Simulation summary

Calculations on the (010) surface of Sr2CaIn2As4 (C2/m) (8.5 Å film) with MACE-MPA-0 (machine-learned potential) yield a surface energy per unit area of 0.63 J/m².
With rMS-RPBEl, we obtain for SnCuPd₂ (P4/mmm) a density of states N(E) averaged over approximately E_F ± 0.4 eV of 0.473 states/eV per atom.
With PBEsol+D3(BJ), we obtain for Br substituting for O (4-fold site) in Ca2ZnO3 (Cmc21) (1 in 24) a theoretical largest spacing between adjacent energy levels near the Fermi level of 2.177 eV and a theoretical ε(lowest unoccupied) − ε(highest occupied) of 0.000 eV.
Calculations on Ga₃InP₂As₂(010) surface (Cm) (10.0 Å thick) with BLYP+D3 yield an E_vac − E_CBM of 3.66 eV.
Calculations on Pb₃S₂Se (P2₁/m) with HSE12s yield a theoretical E_g of 0.79 eV.
Calculations on a substitutional Ga impurity at the Ge site in BaB₂GeO₆ (R3̄) (1 of 7 replaced) with PET-OMat-S (machine-learned potential) yield an energy of substitution of 0.35 eV.
With DFT-PBEsol, we obtain for a neutral W vacancy in ZrTa2WC4 (I-4m2) (32-atom cell) a density of states N(E) averaged over approximately E_F ± 0.4 eV of 0.302 states/eV per atom.
With DFT (r2SCAN), we obtain for a substitutional Cs impurity at the Ra site in RaO (Fm3̄m) (1 of 16 replaced) a largest atomic spin magnetic moment of 0.107 μB.